Within HSE06, the near-interfacial B_Si defect with H incorporated in HfO₂-on-Si(001) (8.6 Å into the Si from interface 1, the upper (001) face of Si against HfO2) (remark: one site in one model; not checked against measurements) is found to have a binding energy (positive if bound) relative to interstitial H 7.9 Å into the Si (Fermi level at the VBM of Si) of 0.91 eV, a binding energy (positive if bound) relative to interstitial H 7.9 Å into the Si (Fermi level at mid-gap of Si) of 0.91 eV and a binding energy (positive if bound) relative to interstitial H 7.9 Å into the Si (Fermi level at the CBM of Si) of 0.26 eV.